1. In2ScN3 (space group Cmc21): PET-OMAD-S+D3(BJ) (machine-learned potential) Hill-averaged shear modulus GH 42.45 GPa, Young's modulus (Voigt–Reuss–Hill average) 116.0 GPa, ν_VRH 0.366, vL (polycrystal) 5.812 km s⁻¹, speed of sound (shear waves, polycrystal) 2.672 km s⁻¹, elastic Debye temperature θD 365.6 K
2. ordered ZrS1.5Se0.5 (space group P3m1): PET-OMAD-S+D3(BJ) (machine-learned potential) Hill-averaged shear modulus GH 32.12 GPa, Young's modulus (Voigt–Reuss–Hill average) 78.54 GPa, C11 127.7 GPa, C12 28.22 GPa, C13 17.79 GPa, C33 65.91 GPa
3. rock-salt GaN (space group Fm-3m): MACE-MPA-0 (machine-learned potential) Hill-averaged shear modulus GH 113.5 GPa, Young's modulus (Voigt–Reuss–Hill average) 286.9 GPa, C11 285.8 GPa, C12 160.4 GPa, C44 168.9 GPa, ν_VRH 0.264 [experiment: GaN (P63mc): shear modulus 118 GPa, Young's modulus 308 GPa (single crystal), Poisson's ratio 0.23 (biaxial strain, survey of literature data, x-ray lattice strain)]
4. BaTiO3 (space group Pm-3m), on the lattice of PbTiO3: LDA Hill-averaged shear modulus GH 142.6 GPa, Young's modulus (Voigt–Reuss–Hill average) 356.5 GPa, C11 424.2 GPa, C12 144.7 GPa, C44 144.5 GPa [experiment: unstrained BaTiO3 (P4mm): shear modulus 37 GPa (298 K); unstrained BaTiO3 (cubic, Pm-3m): Young's modulus 120 GPa (ceramic, above Tc), C11 214 GPa, C12 140 GPa, C44 108 GPa (single crystal, paraelectric phase)]